Simulation summary

Task: estimate the r²SCAN+rVV10 shifted to the HSE06 gap result for orthorhombic Ra$_{2}$CsI$_{5}$ [Immm, no. 71].
Answer: direct optical absorption onset E$_{onset}$ at 1 μm⁻¹ 4.32 eV, calculated onset energy in excess of the band gap E$_{g}$ 0.25 eV, direct optical absorption onset E$_{onset}$ at 10 μm⁻¹ 5.18 eV, direct optical absorption coefficient α at λ = 589 nm 0.00 per μm and theoretical maximum power conversion efficiency of a 0.5 μm thick solar cell from direct absorption 0.0 %

Q: What does r²SCAN+rVV10 give for monoclinic Ba$_{6}$Se$_{5}$ [C2/m, no. 12]?
A: The single-crystal elastic constant C11 is 56.0 GPa, the single-crystal elastic constant C12 is 16.7 GPa, the single-crystal elastic constant C13 is 23.2 GPa, the single-crystal elastic constant C22 is 55.9 GPa, the single-crystal elastic constant C23 is 23.4 GPa and the single-crystal elastic constant C33 is 50.0 GPa.

Task: estimate the DFT-r2SCAN result for monoclinic Pt$_{2}$Pd$_{5}$Ti$_{5}$ [C2/m, no. 12].
Answer: product of resistivity and electron mean free path along the least favourable axis 27.7 ×10⁻¹⁶ Ω m²

Task: estimate the r²SCAN+U+rVV10 result for monoclinic TcCu$_{2}$CsBr$_{8}$ [C2/m, no. 12].
Answer: convex hull distance ΔE$_{hull}$ 76 meV per atom and ρ 4.70 g/cm3

Task: estimate the r²SCAN+rVV10 result for CsOsH2Br8 [P-1].
Answer: single-crystal elastic constant C24 -1.4 GPa, single-crystal elastic constant C25 1.1 GPa, single-crystal elastic constant C26 0.7 GPa, single-crystal elastic constant C34 2.6 GPa, single-crystal elastic constant C35 0.9 GPa and single-crystal elastic constant C36 0.5 GPa

Task: estimate the DFT-r2SCAN result for orthorhombic KTaP$_{4}$O$_{13}$ [P2$_{1}$2$_{1}$2$_{1}$, no. 19].
Answer: electron DOS effective mass 10 mₑ, effective density of states in the conduction band at 300 K 8.4e+20 cm^-3, energy of the next conduction band above the lowest one 0.00 eV, m$_{h}$* 19 mₑ, effective hole mass for density of states calculations 16 mₑ and effective density of states in the valence band at 300 K 1.5e+21 cm^-3

Q: What does r²SCAN+rVV10 give for GaTh4Se3 [Pm-3m]?
A: The real part of the dielectric constant at a wavelength of 633 nm is -2.8 and the ε$_{2}$ at 633 nm is 11.

Task: estimate the r²SCAN+U result for tetragonal MoTiInO$_{6}$ [P4$_{2}$nm, no. 102].
Answer: avg. Bader charge (In) 2.03 e, avg. Bader charge (Ti) 2.43 e, avg. Bader charge (Mo) 2.70 e and avg. Bader charge (O) -1.19 e